Computed values

r2SCAN+U gives Li5Ti2V5O12 [P1] an electrons per atom (filled shells, Ti 3d) of 2.0, a band centre from the valence band top (filled shells, Ti 3d) of -5.45 eV, an electrons per atom (filled shells, V 3d) of 3.4, a band centre from the valence band top (filled shells, V 3d) of -1.97 eV, an electrons per atom (filled shells, O 2p) of 5.1 and a band centre from the valence band top (filled shells, O 2p) of -5.23 eV.

r2SCAN+rVV10 predicts that FrVTe2 [#15] has an electrons per atom (filled shells, V 3d) of 3.8, a band centre from the valence band top (filled shells, V 3d) of -2.02 eV, an electrons per atom (filled shells, Te 5s) of 1.8, a band centre from the valence band top (filled shells, Te 5s) of -11.21 eV, an electrons per atom (filled shells, Te 5p) of 4.7 and a band centre from the valence band top (filled shells, Te 5p) of -2.67 eV.

DFT (r2SCAN) gives Y2Mo3Ge4 [P21/c] an electrons per atom (filled shells, Y 4d) of 2.3, a band centre from the Fermi level (filled shells, Y 4d) of -2.91 eV, an electrons per atom (filled shells, Mo 4d) of 5.4, a band centre from the Fermi level (filled shells, Mo 4d) of -2.41 eV, an electrons per atom (filled shells, Ge 4s) of 1.3 and a band centre from the Fermi level (filled shells, Ge 4s) of -9.45 eV.

DFT (r2SCAN) gives Y2Ni2In [Cmmm] an electrons per atom (filled shells, In 5p) of 2.3 and a band centre from the Fermi level (filled shells, In 5p) of -2.04 eV.